Calculated properties

With r²SCAN, we obtain for the point defect Gd(Pb) in Pb2ZrTiO6 (R3m, no. 160) (lattice site of multiplicity 3 and Wyckoff letter a, bonded to 9 O, bond lengths averaging 2.77 Å) a nearest-neighbour Gd–O distance, charge state +1 of 2.39 angstrom and a distance of the Gd atom from the lattice site, charge +1 of 0.06 angstrom.